First-principles data

## hafnium molybdenum nitride HfMoN₂ [#187], (112̄0) face, 7.4 Å film
DFT-PBEsol results
surface energy: 1.7 J/m²

## ordered In₀.₅Al₀.₅N [#8], substitutional silicon impurity at the aluminum site (Si_Al) (site 2 of 3), 16.7% Si
DFT-r2SCAN results
calculated widest gap near the Fermi level: 1.374 eV
calculated gap between filled and empty levels: 0.000 eV
experiment: In0.5Al0.5N (alloy, wurtzite, P63mc): optical gap 2.56 eV (film, sputtered on sapphire, degenerate n-type 10^20-10^21 cm-3, Burstein-Moss shifted)